First-principles data

optB88-vdW run on orthorhombic Ba2Zn3Ga (Pmm2) (remark: doubtful: it includes the strain energy of another functional's geometry) finished: formation energy per atom = -0.33 eV per atom
DFT (PBEsol) run on tetragonal Pt4Ni6LiAu (I4/mmm) finished: formation energy per atom = -0.09 eV per atom
r²SCAN+D3(BJ) run on rhombohedral Te2As2Se (R-3m) finished: formation energy per atom = -0.05 eV per atom
hybrid DFT (HSE06) run on TlCdInI6 (P312) finished: formation energy per atom = -0.74 eV per atom
RPA@r²SCAN run on tetragonal InSc (P4/mmm) finished: formation energy per atom = -0.47 eV per atom
hybrid DFT (HSE06) run on monoclinic ordered Ga0.25In0.75P0.25As0.75 (Cm) finished: formation energy per atom = -0.36 eV per atom
MACE-MPA-0+D3(BJ) (machine-learned potential) run on Ba3P2O2S6 (P-3m1) finished: formation energy per atom = -1.79 eV per atom
hybrid DFT (HSE06) run on K2Li4AsSb (Pmm2) finished: formation energy per atom = -0.66 eV per atom
hybrid DFT (HSE06) run on hexagonal SrPdMg (P-6m2) (remark: doubtful: it includes the strain energy of another functional's geometry) finished: formation energy per atom = -0.52 eV per atom
DFT (LDA) run on orthorhombic Ga2Al3P3Bi2 (Imm2) (remark: doubtful: it includes the strain energy of another functional's geometry) finished: formation energy per atom = -0.19 eV per atom
hybrid DFT (HSE06) run on orthorhombic LaYMn2Os2P4 (C222) finished: formation energy per atom = -0.59 eV per atom
N12 run on triclinic ordered Mg0.5Zn0.5SiSb1.5P0.5 (P1) finished: formation energy per atom = 0.00 eV per atom